When the splitting of surface-bound NO into adsorbed nitrogen and oxygen atoms on Ni(111) is calculated with rev-vdW-DF2, the nitrogen-oxygen distance in the activated complex (bond being broken) is 1.67 Å, the abs(ν$_{imag}$) at the TS, rigid slab is 474 cm⁻¹, the Bader charge on the adsorbate in the transition state (net) is -1.12 e and the ZPE correction to the forward barrier is -0.06 eV.